SevenNet-l3i5 (machine-learned potential) predicts that rhombohedral KIrS<sub>2</sub> (R3m) has a ΔH<sub>f</sub> of -0.7 eV/atom.

AM05 predicts that Ge3Sn2Pb3 (Fmm2) (remark: doubtful: it includes the strain energy of another functional's geometry) has a ΔH<sub>f</sub> of 0.2 eV/atom.

GGA-PBEsol gives tetragonal MnPt<sub>8</sub> (I4/mmm) a ΔH<sub>f</sub> of -0.2 eV/atom.

mBEEF predicts that hexagonal BaMgAu (P-62m) (remark: doubtful: it includes the strain energy of another functional's geometry) has a ΔH<sub>f</sub> of -0.6 eV/atom.